DFT results

compound; system; functional; remark; electric quadrupole coupling constant C_Q of the O-17 nucleus [MHz]; η (EFG)
low-density non-crystalline InGaZnO4 (mass density 5.24 g/cm³); "O atom (bonded to 1 Ga and 3 Zn; 3.66 Å from the defect) at interstitial H (charge -1; as H on metal; nearest metals Zn at 1.6 Å, Zn at 1.7 Å, Ga at 3.0 Å, In at 3.1 Å and Zn at 3.1 Å)"; r2SCAN; "such values missed their lab check; a learned potential made the glass; usually not the lowest form at this charge; includes a lasting rearrangement of the glass"; -1.86; 0.27